First-principles data

At the MACE-MPA-0 (machine-learned potential) level, NbLiO<sub>3</sub> in R3c (12 GPa) shows an enthalpy with the R-3c phase taken as zero of -44.19 meV per atom.
According to PBE, perovskite LuLaO<sub>3</sub> (4 GPa) (remark: doubtful: it includes the strain energy of another functional's geometry) has an enthalpy with the R-3c phase taken as zero of -47.94 meV per atom.
At the PBE level, Y<sub>2</sub>O<sub>3</sub> in R-3 (2 GPa) (remark: doubtful: it includes the strain energy of another functional's geometry) shows an enthalpy with the R-3c phase taken as zero of 64.16 meV per atom.